Calculated properties

HSE06 predicts that SrSn$_{2}$P$_{2}$ (space group R$\bar{3}$m, rhombohedral) has a computed direct gap E$_{g}$^dir of 0.23 eV, a crystallographic density D$_{x}$ of 4.93 g/cc and an E$_{hull}$ (compound itself excluded from the hull) of 0 meV/atom.

r2SCAN, for one domain at 0 K gives ZrTi$_{2}$O$_{6}$ (space group P1, triclinic) an unsigned longitudinal piezoelectric modulus d in the c direction of 0.0 pC/N.